DFT results

Crystal	System	Theory	Remark	Result
clean NiAl(110)	surface Al atom (bonded to 6 Ni and 4 Al; level with the surface's top heavy atom; one of 8 alike)	r2SCAN+rVV10	-	shortest bond length Al-Ni 2.48 Å; longest bond length Al-Ni 2.56 Å; shortest bond length Al-Al 2.86 Å; longest bond length Al-Al 2.91 Å
reaction AlH2(iPr-amd)* → AlH(iPr-amd)* + H* on Cu(111)	iPr-amd: N,N'-diisopropylacetamidinate	optB88-vdW//rev-vdW-DF2	the same calculation in rev-vdW-DF2 missed its lab check	activation barrier from the adsorbed reactant 0.03 eV; energy of the transition state relative to the gas-phase reactant -1.77 eV
aqueous conversion of [MoO2(C9H6NO)(OH)(H2O)] (distorted octahedral, singlet, ligand bound by 1 phenolic O and 1 ring N) to [MoO3(C9H7NO)] (tetrahedral, singlet, ligand bound by 1 phenolic O, protonated at ring N)	balanced by liquid water; ligand, in any protonation state: 8-hydroxyquinolinate	ωB97M-V/SMD//B3LYP-D4 with no outer waters	not checked against measurements	standard Gibbs energy change at 25 °C 18.5 kJ/mol
gas-phase dissociative electron attachment e⁻ + In(MeCp)Me2 → In(MeCp)Me + CH3⁻	-	ωB97M-V//ωB97X-D3(BJ)	not checked against measurements	thermochemical threshold energy at 0 K 2.49 eV
the aqueous cleavage of the Si-C bond of Si(OSiH3)3-CH3 (a cluster model of a low-k organosilicate) by water	3 further explicit waters, in pure water, associative path	PBE0-D3(BJ)/SMD//B3LYP-D4	this method missed its lab check	Gibbs energy barrier at 25 °C (largest rise from the reactants or any minimum reached first) 200.1 kJ/mol; log10 of the Eyring rate per bond in s⁻¹ (25 °C, in pure water) -22.3
thermal ALD of Rh on Rh(111) from alternating pulses of (η5-C5H5)Rh(CO)2 and H2O	doses: 10 Pa for 2 s then 100 Pa for 10 s, with 5 s purges	a mean-field microkinetic model on r2SCAN+rVV10//rev-vdW-DF2 (worse than guessing on published processes)	this model missed its lab check; the model has no sink for the precursor's carbon, so any that stays limits growth; no sign that the precursor is stable; the slab's lower magnetic state isn't used; near this end, the cycles swing, perhaps falsely, and their mean is taken	highest temperature of the ALD window (scanned from 50 to 400 °C) 400 °C
a-InZnO (In:Zn = 1:3)	Zn atom (bonded to 4 O; 3.40 Å from the defect) at interstitial H (charge -1; as a hydroxyl; nearest metals Zn at 2.4 Å, Zn at 2.4 Å, In at 2.5 Å, In at 2.6 Å and Zn at 3.4 Å)	DFT (r2SCAN)	such values missed their lab check; a learned potential made the glass; it may ionize in a larger cell; metals trap two of the electrons, and in HSE06 such forms are almost never as stable as charge +1	quadrupole coupling C_Q of ⁶⁷Zn -23.2 MHz; field-gradient asymmetry η 0.44
dissociative electron capture by gaseous CH2ClBr to give CH2Br⁻ and atomic chlorine	-	ωB97M-V//ωB97X-D3(BJ)	not checked against measurements	thermochemical threshold energy at 0 K 2.50 eV